First-principles data

* Pb2HgO2Cl2 [C2/m]: HSEsol computed E_g (direct) 3.39 eV, density ρ 7.92 g/cm³, energy relative to the most stable decomposition products -44 meV/atom